With r2SCAN molecular dynamics, we obtain for the recoil ejection of Cl from the surface of pristine Al(111) after an uptake of 10.9 Cl atoms nm⁻² (outermost Cl coordinated to 1 Al of the surface, kicked straight out along the normal, lateral cell area 0.83 nm², 0 K) (remark: this method missed its lab check on differences between elements' cohesive energies; from the kinematics of one elastic head-on hit from behind, so not a sputtering threshold) a binary-collision lower limit on the He ion energy needed for the threshold recoil of 18.0 eV, a binary-collision lower limit on the Ne ion energy needed for the threshold recoil of 7.08 eV, a binary-collision lower limit on the Ar ion energy needed for the threshold recoil of 6.57 eV, a binary-collision lower limit on the Kr ion energy needed for the threshold recoil of 7.83 eV, a binary-collision lower limit on the Xe ion energy needed for the threshold recoil of 9.78 eV and a threshold electron energy for knock-on ejection of 96.6 keV. Calculations on the recoil ejection of F from the surface of (-111) surface of monoclinic ZrO2, originally clean, then F-substituted (O replaced by 2 F, 0.8 per nm²) (1.33 nm² slab at 0 K, F launched along the outward normal from 0.18 Å below the top atom, 2 bonds to substrate Zr) with r2SCAN molecular dynamics (remark: not checked against measurements; the fragment may still share charge with the slab where its flight was stopped; from the kinematics of one elastic head-on hit from behind, so not a sputtering threshold) yield a binary-collision lower limit on the He ion energy needed for the threshold recoil of 14.2 eV, a binary-collision lower limit on the Ne ion energy needed for the threshold recoil of 8.16 eV, a binary-collision lower limit on the Ar ion energy needed for the threshold recoil of 9.33 eV, a binary-collision lower limit on the Kr ion energy needed for the threshold recoil of 13.5 eV, a binary-collision lower limit on the Xe ion energy needed for the threshold recoil of 18.5 eV and a threshold electron energy for knock-on ejection of 66.3 keV. Calculations on the recoil ejection of Cl from the surface of initially bare cubic TaN(100), then modified (added Cl: 2.6 per nm²) (outermost Cl coordinated to 1 Ta of the surface, kicked straight out along the normal, lateral cell area 0.77 nm², 0 K) with r2SCAN molecular dynamics (remark: not checked against measurements; the fragment may still share charge with the slab where its flight was stopped; from the kinematics of one elastic head-on hit from behind, so not a sputtering threshold) yield a binary-collision lower limit on the He ion energy needed for the threshold recoil of 12.3 eV, a binary-collision lower limit on the Ne ion energy needed for the threshold recoil of 4.87 eV, a binary-collision lower limit on the Ar ion energy needed for the threshold recoil of 4.52 eV, a binary-collision lower limit on the Kr ion energy needed for the threshold recoil of 5.39 eV, a binary-collision lower limit on the Xe ion energy needed for the threshold recoil of 6.72 eV and a threshold electron energy for knock-on ejection of 68.2 keV. With r2SCAN molecular dynamics, we obtain for the recoil ejection of Al from the surface of bare amorphous Al2O3 (kick along the outward normal to the Al atom, which has 4 Al-O bonds to the surface and lies 1.23 Å below the highest atom, 1.11 nm² cell at 0 K) (remark: not checked against measurements; it probably comes clear as an ion, and the cost of making it neutral is counted; a learned potential made the glass; from the kinematics of one elastic head-on hit from behind, so not a sputtering threshold) a binary-collision lower limit on the He ion energy needed for the threshold recoil of 42.4 eV, a binary-collision lower limit on the Ne ion energy needed for the threshold recoil of 19.5 eV, a binary-collision lower limit on the Ar ion energy needed for the threshold recoil of 19.8 eV, a binary-collision lower limit on the Kr ion energy needed for the threshold recoil of 25.9 eV, a binary-collision lower limit on the Xe ion energy needed for the threshold recoil of 33.8 eV and a threshold electron energy for knock-on ejection of 197 keV. With r2SCAN molecular dynamics, we obtain for the recoil ejection of O from the surface of amorphous Si2N2O with NH2, OH and NH at 1.7, 3.4 and 3.4 per nm² respectively (1.18 nm² slab at 0 K, O launched along the outward normal from 2.79 Å below the top atom, 2 bonds to substrate Si) (remark: not checked against measurements; it passes close to another atom; a learned potential made the glass; from the kinematics of one elastic head-on hit from behind, so not a sputtering threshold) a binary-collision lower limit on the He ion energy needed for the threshold recoil of 25.9 eV, a binary-collision lower limit on the Ne ion energy needed for the threshold recoil of 16.8 eV, a binary-collision lower limit on the Ar ion energy needed for the threshold recoil of 20.3 eV, a binary-collision lower limit on the Kr ion energy needed for the threshold recoil of 30.9 eV, a binary-collision lower limit on the Xe ion energy needed for the threshold recoil of 42.9 eV and a threshold electron energy for knock-on ejection of 109 keV. With r2SCAN molecular dynamics, we obtain for the recoil ejection of H from the surface of AlN(10-10) fully terminated with OH on the top Al atoms and H on the top N atoms, one per atom (outermost H coordinated to 1 O of the surface, kicked straight out along the normal, lateral cell area 0.93 nm², 0 K) (remark: not checked against measurements; from the kinematics of one elastic head-on hit from behind, so not a sputtering threshold) a binary-collision lower limit on the He ion energy needed for the threshold recoil of 9.73 eV, a binary-collision lower limit on the Ne ion energy needed for the threshold recoil of 34.5 eV, a binary-collision lower limit on the Ar ion energy needed for the threshold recoil of 65.1 eV, a binary-collision lower limit on the Kr ion energy needed for the threshold recoil of 133 eV, a binary-collision lower limit on the Xe ion energy needed for the threshold recoil of 207 eV and a threshold electron energy for knock-on ejection of 2.87 keV. With r2SCAN molecular dynamics, we obtain for the recoil ejection of F from the surface of fluorinated bixbyite In2O3(111), with 3.4 bridging F per nm² (kick 50° from the outward normal at a random open azimuth to the F atom, which has 2 F-In bonds to the surface and is outermost, 1.78 nm² cell at 0 K) (remark: not checked against measurements; a weaker kick sends it skimming sideways, and might free it in the end; from the kinematics of one elastic head-on hit from behind, so not a sputtering threshold) a binary-collision lower limit on the He ion energy needed for the threshold recoil of 16.3 eV, a binary-collision lower limit on the Ne ion energy needed for the threshold recoil of 9.36 eV, a binary-collision lower limit on the Ar ion energy needed for the threshold recoil of 10.7 eV, a binary-collision lower limit on the Kr ion energy needed for the threshold recoil of 15.5 eV, a binary-collision lower limit on the Xe ion energy needed for the threshold recoil of 21.2 eV and a threshold electron energy for knock-on ejection of 75.4 keV. Calculations on the recoil ejection of Mo from the surface of Cl-substituted monolayer MoS2 (1.4 Cl per nm² on S sites) (out-of-plane outward kick to Mo, surface bonds 5 Mo-S and 1 Mo-Cl, 1.77 Å below the highest atom, 1.40 nm² cell, T 0 K) with r2SCAN molecular dynamics (remark: not checked against measurements; it probably has to squeeze past another atom; from the kinematics of one elastic head-on hit from behind, so not a sputtering threshold) yield a binary-collision lower limit on the He ion energy needed for the threshold recoil of 99.4 eV, a binary-collision lower limit on the Ne ion energy needed for the threshold recoil of 26.6 eV, a binary-collision lower limit on the Ar ion energy needed for the threshold recoil of 18.4 eV, a binary-collision lower limit on the Kr ion energy needed for the threshold recoil of 15.4 eV, a binary-collision lower limit on the Xe ion energy needed for the threshold recoil of 15.7 eV and a threshold electron energy for knock-on ejection of 461 keV.